formula, space group, system, functional, remark, principal ²⁹Si hyperfine value (smallest in size) [MHz], principal ²⁹Si hyperfine value (middle in size) [MHz], principal ²⁹Si hyperfine value (largest in size) [MHz]
Si (silicon), -, "nitrogen in an interstitial position complexed with an arsenic substitutional, charge +1, spin 1/2, about C1 symmetry, nucleus: Si with 1 N at 1.74 Å, 2 Si at 2.33 to 2.46 Å and 1 As at 2.40 Å, 2.98 Å from the atom with the most spin", HSE06 hybrid DFT, this charge is never the stable one; the isotropic part lacks core polarization, -76.5, -77.3, -80.4
zincblende Si0.5Ge0.5, #216, "germanium vacancy, an ordered alloy, charge -1, spin 1/2, about Cs symmetry, nucleus: Si with 3 Ge at 2.42 to 2.46 Å, with the most spin", HSE06 hybrid DFT, "a lower, rearranged state exists; the state is in doubt; the ground state is unsure; the isotropic part lacks core polarization", -361, -365, -442
β-silicon nitride, -, "oxygen in an interstitial position complexed with aluminum incorporated on the silicon sublattice, charge 0, spin 1/2, about C1 symmetry, nucleus: Si with 4 N at 1.73 to 1.74 Å, 3.29 Å from the atom with the most spin", HSE06 hybrid DFT, the isotropic part lacks core polarization, 14.0, 15.2, 15.8
alpha-quartz silica, -, "copper incorporated on the silicon sublattice, charge 0, spin 3/2, about C2 symmetry, nucleus: Si with 4 O at 1.61 to 1.63 Å, 3.11 Å from the atom with the most spin, mean of 2 alike, the lower in isotropic coupling's size of 2 such", HSE06 hybrid DFT, the isotropic part lacks core polarization, 1.03, -1.36, 1.55
4H-silicon carbide, -, "carbon vacancy complexed with phosphorus incorporated on the silicon sublattice, 4H polytype, charge +2, spin 1/2, on the quasi-cubic site of C and the quasi-cubic site of Si, about C3v symmetry, nucleus: Si with 4 C at 1.87 to 1.88 Å, 5.16 Å from the atom with the most spin", HSE06 hybrid DFT, the isotropic part lacks core polarization, -35.2, -35.2, -36.9
sinoite (disilicon dinitride oxide), -, "copper incorporated on the silicon sublattice, charge +1, spin 2, about C1 symmetry, nucleus: Si with 1 O at 1.61 Å and 3 N at 1.70 to 1.76 Å, 3.0 Å from the atom with the most spin", HSE06 hybrid DFT, the isotropic part lacks core polarization, 7.53, 7.86, 8.25